formula; symmetry; system; method; remark; result
clean monoclinic ZrO2(-111) slab; -; "surface Zr atom (bonded to 6 O, and to O of the adsorbate; 1.4 Å below the adsorbate-free surface's top heavy atom; one of 2 alike) beside intact adsorbed O3, θ = 0.75 nm⁻²"; r²SCAN ΔSCF on r²SCAN+rVV10 geometries; "its lab check passed, but had no case like this; its calibration, in a metal, may not carry over; less sure for a transition metal in a compound"; Zr 3d5/2 BE (vs. E_vac of the adsorbate-free surface, one-point calibration to experiment) 186.70 eV
zinc-blende CdS; F-43m; interstitial Ni, with the pure elements as reservoirs; r²SCAN with HSE06 band edges; "a lower state may be missing; not checked against measurements"; "formation energy with the Fermi level at midgap 1.05 eV; favoured charge state with the Fermi energy at the middle of the band gap 1 e"
oxidative addition CoH(PF3)3(g) + SiH2Cl2(g) → CoH(SiH2Cl)Cl(PF3)3(g); -; -; PW6B95-D3(BJ)//ωB97X-D3(BJ); "the same calculation in ωB97M-V missed its lab check on transition metals' reaction enthalpies; an atom bridges the metal and another atom in the product"; molar reaction enthalpy ΔrH at T = 298 K -50.7 kJ mol⁻¹
amorphous In-Ga oxide (In:Ga = 1:2); -; O atom (bonded to 1 In and 2 Ga at 1.87 to 2.22 Å), defect-free, quenched sample 3; DFT (r2SCAN); "such values missed their lab check; a learned potential made the glass"; "C_Q(¹⁷O) 4.08 MHz; quadrupole asymmetry parameter η 0.33"
AlN; -; Hf_Al-V_N, μ_tot(q = +3) = 1 μB, μ_tot(q = +2) = 0 μB; DD-r²SCAN; "the pair isn't bound at some charges; such values missed their lab check"; luminescence band width at 0 K for capture of an electron by the defect with charge +3 0.48 eV
Ge; -; Nb_Ge, lowest-energy configuration for each charge state; hybrid DFT (HSE06); -; "relaxation volume in charge state -1 with the Fermi level at the valence band maximum 10.6 Å^3; defect relaxation volume in charge state -1 at EF = E_CBM 2.5 Å^3; slope of defect formation energy vs. (001) biaxial tensile strain, charge state -1, Fermi level at VBM -62 meV/%; dE^f/dε under [110] uniaxial tension, charge state -1, EF = EV -30 meV/%"
cubic AlAs; #216; under uniaxial strain perpendicular to (100), in-plane lattice parameters fixed; DFT (r2SCAN); -; "ΔV/V0 at 36% tensile strain 36.0 %; ΔV/V0 at 39% tensile strain 39.0 %; ΔV/V0 at 42% tensile strain 42.0 %; ΔV/V0 at 45% tensile strain 45.0 %"
WBr5 on Si-terminated tetragonal WSi2(112) with 6.4 preadsorbed Cl atoms per nm²; -; surface cell area 1.24 nm²; optB88-vdW//rev-vdW-DF2; "the layer has a lower arrangement that the search missed; may include a further rebuilding of the surface; a rough estimate, and no saddle"; penetration barrier through the adlayer, relative to the gas-phase molecule 0.09 eV
a-Si3N4 with coverages of 4.3 nm⁻² for F and 4.3 nm⁻² for NH; -; "etch step H(g) → H (on the site's neighbour N), with the surface's Si-N parted (the first reaction of H• near the Si-N back bond of (*N)2SiF2; once the site has reacted with 1 HF), near the site: one N that starts bonded to Si at 1.72, Si at 1.74 and Si at 1.77 Å, 1.16 nm² cell"; r²SCAN+rVV10; "its edge-sharing tetrahedra may be unusually reactive; one patch of a glass that a learned potential made; one site of one small amorphous model; the surface is metastable, as it has a lower form"; change Δp in the outward component of the cell's electric dipole moment from the starting surface to the final state with products adsorbed 0.13 e Å
clean GaP(110) slab; -; "reaction H2S(g) → SH* + H* (dissociative adsorption; SH goes to the Ga atom and H to the P atom) at two bonded surface atoms (bare Ga and bare P), 1.25 nm² supercell"; r²SCAN+rVV10; -; "final-state S–Ga bond length (new bond) 2.23 angstrom; final-state H–P bond length (new bond) 1.42 angstrom"
BH2(ads) → BH(ads) + H(ads) on the Rh(100) surface; -; -; harmonic transition-state theory on RPBE//rev-vdW-DF2; -; "log10 kf(200 °C) in s⁻¹ 12.1; log10 kf(300 °C) in s⁻¹ 12.4; log10 kf(400 °C) in s⁻¹ 12.5; 300 °C reverse rate constant per site at unit coverages, log10(k/s⁻¹) 10.4"
O diffusion into the Ru(10-11) surface; -; 10.6 O/nm² (7/cell), weakest-bound adatom, surface → subsurface (≤ 2.15 Å deep), most stable site of each, rest on the surface; BEEF-vdW + harmonic transition-state theory on rescaled rev-vdW-DF2 geometries and vibrations; not checked against measurements; "base-10 logarithm of the rate constant in s⁻¹ at 200 °C -12.9; base-10 logarithm of the rate constant in s⁻¹ at 300 °C -8.5; base-10 logarithm of the rate constant in s⁻¹ at 400 °C -5.3"